When the etch step Cl2(g) → Cl (on a further Ge) + Cl (on a further Ge), with the surface's Ge-Ge and Ge-Ge parted, and Ge-H formed (the first reaction of Cl2 near the Ge-Ge back bond of (*Ge)GeCl3; once the site has reacted with 2 HCl) on Ge(111):H (1 H per top Ge) (1.25 nm² cell) is calculated with r²SCAN+rVV10, the zero-point correction to the activation barrier (from the adsorbed state) is -0.02 eV, the zero-point correction to the transition-state energy (relative to the separated reactants) is -0.01 eV, the zero-point correction to the adsorption energy before reaction is 0.01 eV and the zero-point correction to the reaction energy (from the separated reactants to the product) is 0.01 eV.

When the reaction O-H* + Mn(MeCp)(CO)3 → O-Mn(CO)3* + MeCpH (first ligand exchange) on α-cristobalite SiO<sub>2</sub>(101) surface with a single-silanol density of 4.9 nm⁻² (1.63 nm² cell) is calculated with r²SCAN+rVV10, the zero-point correction to the activation barrier (from the adsorbed state) is -0.16 eV, the zero-point correction to the transition-state energy (relative to the separated reactants) is -0.15 eV, the zero-point correction to the adsorption energy before reaction is 0.01 eV and the zero-point correction to the reaction energy (from the separated reactants to the separated products) is -0.09 eV.